DFT results

With r2SCAN, we obtain for a (111) slab of D03 WTa3 (a half-occupied layer of Ta termination above Ta and W) a tensile surface stress averaged over directions of 2.8 N/m.
With r2SCAN, we obtain for the (010) surface of SrCa2In2Ge (Cmcm) (ending in Sr over 2 Ca) a tensile surface stress averaged over directions of 0.7 N/m.
With r2SCAN, we obtain for a (001) slab of monoclinic Y2Sc3Rh2 intermetallic (C2/m, #12) (a half-occupied layer of Sc termination above Y) a tensile surface stress averaged over directions of 1.3 N/m.
Calculations on the (101) surface of V3Zn2 (I4/mmm) (ending in Zn over V) with r2SCAN yield a tensile surface stress averaged over directions of 0.7 N/m.
Calculations on a (011) slab of orthorhombic lanthanum titanium oxide (LaTi2O5) (Pmmn, #59) (O termination above La) with r2SCAN yield a tensile surface stress averaged over directions of 1.6 N/m.
Calculations on a (001) slab of orthorhombic rubidium gold oxide (Rb7Au5O2) (Immm, #71) (Au termination above 2 Rb) with r2SCAN yield a tensile surface stress averaged over directions of 0.2 N/m.
With r2SCAN, we obtain for the (11-1) surface of M-YTaO4 (C2/c) (ending in O over Y) a tensile surface stress averaged over directions of 1.8 N/m.
With r2SCAN, we obtain for a (10-10) slab of hexagonal GaMn3 (MnGa termination above 2 Mn) a tensile surface stress averaged over directions of 1.1 N/m.
With r²SCAN+rVV10, we obtain for the (0001) surface of La3TiBi5 (P63/mcm) (ending in half a plane of TiBi2 over La3Bi3) a tensile surface stress averaged over directions of 0.5 N/m.
With r2SCAN, we obtain for a (10-10) slab of hexagonal Ir (P63/mmc, #194) (Ir termination above 2 Ir) a tensile surface stress averaged over directions of 4.2 N/m.
Calculations on a (110) slab of orthorhombic nickel silicide (NiSi2) (Cmce, #64) (Si termination above Ni) with r2SCAN yield a tensile surface stress averaged over directions of 2.5 N/m.
Calculations on a (001) slab of orthorhombic calcium zinc silicide (Ca2Zn3Si) (Fmmm, #69) (a half-occupied layer of Ca termination above ZnSi) with r2SCAN yield a tensile surface stress averaged over directions of 0.3 N/m.